Calculated properties

ZrSn2S2Se4 in P3m1, -1.2% uniaxial strain along [0001]; MACE-MPA-0+D3(BJ) (machine-learned potential) (remark: without LO-TO splitting); highest Γ-point phonon frequency: 309 1/cm